Simulation summary

## BiRuF6 (R-3)
HSE06 results
theoretical smallest direct gap: 2.65 eV

## FeGeAsO (#26)
r2SCAN results
per-atom electron population of the occupied As(4s) states: 1.6
occupied As 4s band center relative to the Fermi level: -11.46 eV
per-atom electron population of the occupied As(4p) states: 3.8
occupied As 4p band center relative to the Fermi level: -3.40 eV
per-atom electron population of the occupied O(2p) states: 4.9
occupied O 2p band center relative to the Fermi level: -5.64 eV

## Y-Pt-Al compound Y₂PtAl₈ (#123)
r2SCAN results
K0: 94 GPa

## Li₂PbSiSe₄ (#8)
r2SCAN shifted to the HSE06 gap results
refractive index in the long-wavelength limit: 2.69
high-frequency dielectric constant: 7.25
refractive index at a wavelength of 589 nm: 3.04
optical birefringence (λ → ∞): 0.066
birefringence at a wavelength of 589 nm: 0.137
E_onset (direct absorption, α = 1/μm): 2.56 eV

## Ag8Zn (I4/mmm)
r2SCAN results
bulk resistivity times mean free path along the axis where the product is largest: 10.2 ×10⁻¹⁶ Ω m²

## LaBi₆O₄(PO₄)₄ (#2)
r2SCAN shifted to the HSE06 gap results
589 nm refractive index along an indicatrix axis inclined at 25° to a: 2.12
principal refractive index at 589 nm (axis inclined 37° to c): 2.25
principal refractive index at 589 nm (axis inclined 53° to c): 2.66

## bcc dysprosium
r2SCAN results
real part of the dielectric function at 633 nm: 1.6
dielectric loss factor ε″ at 633 nm wavelength: 13

## V-Zn compound V₃Zn (#65)
r2SCAN results
imaginary part of the interband dielectric function at 3 eV: 21
imaginary part of the interband dielectric function at 5 eV: 7.8

## cerium holmium thulium nitride CeHo₂TmN₄ (#10)
r2SCAN results
local magnetic moment on Ce, with the 4f moments of Ho and Tm excluded: 0.43 Bohr magnetons

## potassium titanium fluoride KTi₃F₉ (#5)
r2SCAN+U results
volume per atom: 15.5 A^3/atom

## Sr-Y-In compound SrYIn₆ (#123)
r2SCAN results
spectral width of the indefinite-permittivity range: 0.00 eV
mean imaginary part of the interband dielectric function from 800 to 2500 nm: 52

## palladium selenide Pd₂Se₃ (#63)
r2SCAN+rVV10 results
mh* (DOS): 1.7 m_0
Nv at room temperature: 5.4e+19 per cm³
energy separation between the two highest valence bands: 0.31 eV

## Ca-Ag-Au compound Ca₂AgAu₇ (#115)
r2SCAN results
N(EF): 0.40 per eV per atom

## nickel antimony sulfide (#14)
r2SCAN results
shortest Ni–S distance: 2.32 Å
shortest Sb–S distance: 2.55 Å

## MnGa2F6 (C2/c)
r2SCAN+U results
band-gap shift per unit pressure: -56.7 meV/GPa
theoretical ∂Eg/∂(ln V): 1.53 eV
theoretical direct band gap deformation potential ∂Eg,dir/∂ln V: 1.55 eV
volume dependence of the magnetic moment, ∂ln m/∂ln V: 0.00
K: 27.0 GPa

## MnRh4In3 (P4/mmm)
r2SCAN results
remark: metallic, and in good metals electrons carry most of the heat
electronic thermal conductivity at room temperature from the Wiedemann–Franz law (PBEsol): 110 W/m-K
bulk-to-shear modulus ratio: 2.18
compressional wave velocity: 5.13 km/s
vt: 2.73 km/s
average sound velocity: 3.05 km/s
Debye characteristic temperature: 362 K
minimum lattice thermal conductivity: 0.93 W/m-K

## spinel cadmium chromium sulfide (#227)
r2SCAN results
band-gap shift per unit pressure: -30.3 meV/GPa
theoretical ∂Eg/∂(ln V): 2.71 eV
theoretical direct band gap deformation potential ∂Eg,dir/∂ln V: 2.61 eV
volume dependence of the magnetic moment, ∂ln m/∂ln V: 0.38
K: 89.4 GPa

## tantalum gallium carbide Ta₂GaC (#160)
r2SCAN results
bare intraband plasma frequency ħω_p: 5.09 eV
lowest principal unscreened plasma frequency: 2.48 eV
lowest volume plasmon energy Ep: 21.10 eV
solar absorptance αs (opaque): 46 %
daylight transmittance of a 10 nm film: 25 %
spectral width of the indefinite-permittivity range: 0.04 eV

## Li2AgHgF8 (P-1)
r2SCAN results
magnetic moment per atom: 0.00 μB per atom

## rubidium platinum germanide RbPtGe₂ (#63)
r2SCAN results
imaginary part of the interband dielectric function at 0.5 eV: 28
imaginary part of the interband dielectric function at 0.75 eV: 23
imaginary part of the interband dielectric function at 1 eV: 15
imaginary part of the interband dielectric function at 1.25 eV: 14
imaginary part of the interband dielectric function at 1.5 eV: 14
imaginary part of the interband dielectric function at 2 eV: 11

## CaAl₂SiO₆ (#1)
HSE06 results
theoretical energy gap: 6.62 eV

## actinium magnesium rhodium oxide Ac₂MgRhO₆ (#14)
r2SCAN results
volume per atom: 12.8 A^3/atom

## strontium zinc oxide Sr₃ZnO₄ (#65)
r2SCAN results
principal EFG component Vzz at the Zn site: 8.59 ×10²¹ V/m²
EFG asymmetry parameter η at the Zn site: 0.30
modulus of the zinc nuclear quadrupole coupling e²Qq/h: 25.3 MHz
highest pure quadrupole resonance frequency of zinc: 7.47 MHz

## GaSb (P42/mnm)
r2SCAN+rVV10 results
shortest Ga–Sb distance: 2.63 Å